First-principles data

Formula; Symmetry; System; Theory; Remark; Result
tetragonal TiNiIrSn; I-4m2; -; LDA; doubtful: the average over energy may be far from the value at the Fermi level itself, and can even change the other way; "N(E) within ~0.2 eV of EF 1.183 states/eV per atom; mean Fermi velocity ⟨vF⟩ 1.321 10⁵ m/s"
tetragonal Rb2GeF4Br2; I4/mmm; (100)-plane biaxial strain: +1.5%; r2SCAN+rVV10; -; volume per atom 24.6 Å³/atom
NaTlIn2Cl4; P2/m; -; vdW-DF2; -; calculated VBM–CBM gap 1.98 eV
monoclinic SnPtS2Te2; P2/m; -; rVV10; doubtful: it relaxed to a cell whose proportions differ from the given one's by over 8%; N(E) within ~0.4 eV of EF 0.297 states/eV per atom